Calculated properties

Q: What does MACE-MPA-0 (machine-learned potential) give for Sr2Sc (I4/mmm)?
A: The shear modulus (Hill average) is 10.13 GPa, the Young's modulus (Hill average) is 26.17 GPa, the elastic constant C11 is 33.62 GPa, the elastic constant C12 is 9.98 GPa, the elastic constant C13 is 19.23 GPa and the elastic constant C33 is 24.79 GPa.